r²SCAN+rVV10 predicts that Sn$_{3}$Hg$_{3}$Se$_{2}$Te$_{4}$ (space group Cm) has an average distance from the Hg site to its 6 nearest neighbors of 3.043 Å.
r2SCAN meta-GGA predicts that Cu$_{3}$AsSe$_{4}$ (space group P$\bar{4}$3m) (ε = -3% along [001], all other strain components zero) has an average nearest-neighbour interatomic distance of 2.370 Å, a shortest As–neighbor distance in the first coordination shell of 2.459 Å and a longest As bond length in the first coordination shell of 2.459 Å.